First-principles data

Calculations on Nb3Ta in Fm-3m (lattice fixed to that of TaW3) with DFT-PBE yield a density of states within about 0.2 eV of the Fermi level of 1.272 states/eV per atom and a mean Fermi velocity of 5.787 10⁵ m/s.